cubic LaAl (space group Pm-3m, No. 221) by r2SCAN -> volume 27.7 Å³/atom
monoclinic CsLiCd3O4 (space group Pm, No. 6) by r2SCAN -> volume 16.1 Å³/atom
Co3Hf3SbTe3 (space group R3m) by r²SCAN+rVV10 -> crystallographic density Dx 9.57 g/cm³, energy above the convex hull of competing phases 143 meV atom⁻¹, cohesive energy per atom 5.09 eV per atom, density of states at the Fermi level 0.05 per eV per atom
rhombohedral ordered GeTe0.25Se0.75 (space group R-3m, No. 166) by r²SCAN+rVV10 -> crystallographic density Dx 5.44 g/cm³, energy above the convex hull of competing phases 8 meV atom⁻¹, cohesive energy per atom 3.55 eV per atom
orthorhombic FeAlF5 (space group Immm, No. 71) by PBE -> formation energy from the elements -2.81 eV per atom
NaHgCl3 (space group I4mm) by r²SCAN+rVV10 -> crystallographic density Dx 4.20 g/cm³, cohesive energy per atom 2.47 eV per atom
monoclinic YbSb2O4Cl (space group P21/c, No. 14) by r2SCAN -> formation energy from the elements -2.07 eV per atom
hexagonal BaZnPb (space group P63/mmc, No. 194) by r2SCAN -> rigidity modulus 25.2 GPa, elastic modulus 61 GPa
tetragonal BaHg3Tl (space group I-4m2, No. 119) by r2SCAN -> formation energy from the elements -0.39 eV per atom
monoclinic NdP5 (space group P21/m, No. 11) by r2SCAN -> crystallographic density Dx 3.84 g/cm³, energy above the convex hull of competing phases -32 meV atom⁻¹
monoclinic CuCoMnF6 (space group P21, No. 4) by r²SCAN+U -> maximum local magnetic moment 4.16 μB, net magnetization 0.77 T, energetic preference for ferromagnetism over the lowest-lying alternative ordering -48 meV per magnetic atom
monoclinic Mg3AlN3 (space group P2/m, No. 10) by r2SCAN -> formation energy from the elements -1.11 eV per atom
layered LiRhO2 (space group R-3m) by r²SCAN+rVV10 -> magnetic moment per atom 0.00 Bohr magnetons per atom
monoclinic RbBa2(N3)5 (space group P2/c, No. 13) by G0W0@r²SCAN -> calculated difference between the direct and fundamental G0W0 band gaps without excitonic effects 0.08 eV
trigonal SrHgSbH (space group P3m1, No. 156) by r2SCAN -> formation energy from the elements -0.56 eV per atom
tetragonal Li2SnTeI2 (space group I4/mmm, No. 139) by r²SCAN+rVV10 -> formation energy from the elements -0.97 eV per atom